HSE predicts that an interstitial H defect in the near-interface region of model 2 of the SiO$_2$/Si(001) stack (1.1 Å into the Si from interface 1, bonded to 2 Si at charge +1, bonded to 1 Si at charge -1) (remark: one site in one model; a metastable level; includes a wider rearrangement of the stack; this method missed its lab check; includes rebonding) has a vertical transition level relative to the Si valence band maximum, q = 0 → +1 of 0.48 eV, an energy gained by relaxing the defect in charge state +1 from the geometry of charge state 0 of 0.40 eV and a mass-weighted structural difference between the equilibrium geometries in charge states +1 and 0 of 2.8 amu^½ Å.
HSE predicts that interstitial H near the interface of HfO2 on Si(001) (0.8 Å into the amorphous HfO2 from interface 2, the lower (001) face of Si against HfO2, bonded to 1 O at charge +1, bonded to 2 Hf at charge -1) (remark: one site in one model; one charge is only metastable; its rebonding leaves an atom further out short of a bond; its depth differs with its charge; this method missed its lab check; includes rebonding) has a vertical transition level relative to the Si valence band maximum, q = 0 → -1 of 0.95 eV, an energy gained by relaxing the defect in charge state -1 from the geometry of charge state 0 of 1.31 eV and a mass-weighted structural difference between the equilibrium geometries in charge states 0 and -1 of 26.0 amu^½ Å.